Calculated properties

r²SCAN run on monoclinic BiAlS2 in P2/c, no. 13 finished: atomic volume = 22.1 A^3/atom
r²SCAN run on hexagonal HfNiPd2 in P63/mmc, no. 194 finished: shear modulus μ = 86 GPa, Young's modulus of elasticity = 224 GPa
r²SCAN run on orthorhombic ScCoGa(010) surface in Pnma, no. 62 finished: specific surface energy = 1.63 J/m²
r²SCAN run on WRe2Fe2CoP3 in Pnma, (110) surface finished: specific surface energy = 2.17 J/m²
r²SCAN run on Ba6Mg21Al2 in I4/mmm finished: ρ = 2.71 g/cc, ΔE vs. competing phases = 8 meV/atom, cohesive energy = 2.01 eV atom⁻¹, electronic density of states at the Fermi level N(E_F) = 0.52 per eV per atom
r2SCAN, against HSE06's band edges run on orthorhombic BiSbO3 in Pna21, no. 33, Sn-on-Sb substitution (Sn_Sb) finished: E_C − E_D = 1.91 eV, energy of the defect's acceptor level (E_VBM = 0) = 1.52 eV, deepest defect level measured from the nearest band edge = 1.52 eV
r²SCAN run on monoclinic Sr2Ni2GeP(001) surface in P21, no. 4, no spin finished: specific surface energy = 1.05 J/m²
r2SCAN+rVV10 run on rhombohedral K3TlLa4Se8 in R-3m, no. 166 finished: ρ = 4.93 g/cc, ΔE vs. competing phases = 0 meV/atom, cohesive energy = 4.71 eV atom⁻¹
HSE run on rhombohedral Ba8Cr7ThF48 in R-3, no. 148 (remark: the magnetic order is undecided) finished: net spin moment = 0.22 Bohr magnetons per atom
r2SCAN+rVV10 run on Li2NdCuOTeS in Pmmn (remark: 4f levels left out) finished: calculated band gap E_g = 2.13 eV
r²SCAN run on CaCu5-type ThFe5(10-11) surface finished: specific surface energy = 2.04 J/m²
r2SCAN+rVV10 run on monoclinic Nb2TeSe3I4 in Pc, no. 7 finished: net spin moment = 0.00 Bohr magnetons per atom
r²SCAN run on orthorhombic RbHf4Ta2N9(001) surface in Cmcm, no. 63 (remark: may be polar) finished: specific surface energy = 0.71 J/m²
r²SCAN run on trigonal ZrSn2O6(10-11) surface in P-31m, no. 162 finished: specific surface energy = 1.20 J/m²
r²SCAN run on cubic CeUSb2 in Fd-3m, no. 227 finished: net spin moment = 0.96 Bohr magnetons per atom
r²SCAN run on CoNi2OsIr2Pt4 in P4mm (remark: the magnetic order is undecided) finished: maximum local moment m_max = 2.22 μ_B, J_s = 0.00 T, absolute spin polarisation at the Fermi level = 0.00 %, energy of the lowest non-ferromagnetic order relative to the ferromagnetic state = -2 meV per magnetic atom
r²SCAN run on tetragonal Fe8Pt in I4/mmm, no. 139, element: Pt finished: surface energy γ of the lowest-energy face in its most stable termination = 2.28 J/m²
RPBE run on rhombohedral CuBe7Zn4(0001) surface in R-3m, no. 166 finished: E_ads(Cl) from RPBE = -1.56 eV, OH adsorption energy (RPBE) = -1.73 eV, RPBE adsorption energy of Cl relative to that of OH = 0.17 eV
r2SCAN+rVV10 run on orthorhombic Cu2MgSiTe4 in Pmn21, no. 31 finished: ρ = 5.48 g/cc, ΔE vs. competing phases = 83 meV/atom, cohesive energy = 3.37 eV atom⁻¹
r²SCAN run on tetragonal Na3Pd13Si2 in P4/mmm, no. 123 (remark: the magnetic order is undecided) finished: net spin moment = 0.07 Bohr magnetons per atom
r²SCAN run on B19 MoPt(001) surface, slab: large finished: fluorine adsorption energy calculated with the r²SCAN functional = -0.64 eV
r²SCAN run on tetragonal MgZnTiO4 in P4122, no. 91 finished: enthalpy of formation = -2.79 eV atom⁻¹
r²SCAN run on tetragonal magnesium dicarbide in P42/mnm, no. 136 finished: ρ = 2.10 g/cc, ΔE vs. competing phases = 310 meV/atom, cohesive energy = 5.34 eV atom⁻¹ [experimental value: density = 2.1 g/cm³ (tetragonal)]
r2SCAN+rVV10 run on orthorhombic SrPdO3 in Pbca, no. 61 finished: net spin moment = 0.00 Bohr magnetons per atom